- intermetallic LiBi (space group P4/mmm), (110)-oriented surface, 11.8 Å thick film: vdW-DF-C09 density of states within about 0.2 eV of the Fermi energy 0.361 states/eV per atom
- Hf6AlN (space group R-3), (11-20) surface, 12.4 Å film: r2SCAN computed electronic band gap 0.00 eV
- Zn2SiO4 phase II, Se_{Zn} defect, substituted fraction x = 1/12: optB86b-vdW (remark: doubtful: it includes the strain energy of another functional's geometry) substitution energy 4.81 eV
- Mn2ZnO6 (space group P-31m), (10-10) surface, 12.4 Å film: PBEsol avg. NN distance r_NN 1.764 Å, height difference between the highest and lowest nuclei in the film 12.55 Å, shortest interatomic distance d_min 1.576 Å